{"compound": "bare monoclinic HfO2(001)", "system": "Si atom (in H5Si2; bonded to 2 H and Si, and to O of the surface) of reacted Si2H6 (split into H5Si2 (on Hf and O) and H (on Hf)), coverage 0.95 per nm²", "method": "r²SCAN+rVV10", "remark": "the surface is metastable, as it has a lower form; other products may be lower", "shortest bond length Si-H [Å]": 1.49, "longest bond length Si-H [Å]": 1.53, "bond length Si-Si [Å]": 2.34, "bond length Si-O (to the surface) [Å]": 1.65, "height above the adsorbate-free surface's top heavy atom [Å]": 1.3}